DFT results

formula & space group & system & theory & remark & calculated band gap [eV] & observed \\
\hline
Mn6Pt2Fe & C2/m, No. 12 & - & HSE06 & not the ground state & 0.00 & - \\
carbon dioxide (CO2) & P42/mnm, No. 136 & pressure: 2 GPa & HSE06 & - & 8.50 & - \\
zincblende magnesium selenide & - & - & HISS+SOC & - & 3.93 & band gap 4.0 eV (zincblende) \\
C8H8O2Te2 & P-1, No. 2 & - & HSE06+D3(BJ) & - & 0.90 & - \\
LiICl2 & P63/mmc & - & HSE06 & - & 2.10 & - \\
SnCa3F2 & Cmcm, No. 63 & pressure: 0.5 GPa & HSE06 & - & 1.49 & - \\
InPt2Y2 & P4/mbm, No. 127 & +3% biaxial strain parallel to (001), zero out-of-plane strain & HSE06 & - & 0.00 & - \\
B5P2AsSb2 & R3m & - & PBEsol & - & 0.25 & - \\
Ni4RuSi5 & Cmmm, No. 65 & - & r2SCAN & - & 0.00 & - \\
Al2Na2As3 & P21/c, No. 14 & ε_biax = -2.4% in the (010) plane & HSE06 & - & 1.87 & - \\
Al4Pt2W2Nb & C222, No. 21 & pressure: 8 GPa & OFR2 & - & 0.00 & - \\
Sn6Ge5Si & P3m1, No. 156 & - & vdW-DF-cx & - & 0.00 & - \\
BaSb3 & P21/c, No. 14 & ε_biax = -1.2% in the (001) plane & PBEsol & - & 0.19 & - \\
BiSbSeTe2 & C2, No. 5 & pressure: 2 GPa & B3LYP & - & 0.00 & - \\
C4H4As8 & P21/c, No. 14 & pressure: 12 GPa & HSE06 & doubtful: the k-points may have missed a band edge, or a crossing of bands & 0.19 & - \\
NiCo2Mo3Si3 & P3m1, No. 156 & -2% [1-100] uniaxial strain & PBEsol & - & 0.00 & - \\